r2SCAN+U predicts that MoTaMn2O6 [R3, No. 146] has a largest atomic moment of 4.18 μB, a magnetisation of 0.69 T and a lead of parallel spins over the best other order of -78 meV per magnetic atom.

HSEsol gives CsBPO4F [P3, No. 143] a calculated least direct gap of 8.16 eV, a density of 3.70 g/cm³ and an energy above competing phases of 24 meV/atom.